Simulation summary

Q: What does B3PW91 give for 2H-silicon?
A: The calculated band gap E<sub>g</sub> is 1.80 eV.
In experiments on it, the optical gap is 1.2 eV (4H, single crystal).

Q: What does PET-MAD-S 1.6 (machine-learned potential) give for NbTa<sub>2</sub>Si<sub>6</sub> (C222) (+2.4% strain along the [010] axis, no transverse cell relaxation)?
A: The strain energy E<sub>s</sub> is 7.900 meV per atom and the uniaxial stress (tension positive) is 7.211 GPa.